trigonal S10Sn3Zr2 (space group P-3m1, no. 164) was studied in HSE06+D3(BJ), where its computed Eg (direct) equals 2.243 eV, its arithmetic mean of the Voigt and Reuss shear moduli equals 29.41 GPa, its E_VRH equals 72.23 GPa, its elastic stiffness c11 equals 148.8 GPa, its elastic stiffness c12 equals 35.17 GPa and its elastic stiffness c13 equals 13.84 GPa.

orthorhombic HfO4Zn2 (space group Imma, no. 74) was studied in hybrid DFT (HSE06), where its crystal density equals 7.481 g cm⁻³, its average distance from each atom to its closest neighbor equals 2.032 Å, its lattice parameter a equals 6.010 Å, its cell parameter along the b axis equals 6.286 Å, its unit cell dimension c equals 8.771 Å and its ⟨dNN⟩ (Hf site, 6-fold coordination) equals 2.086 Å.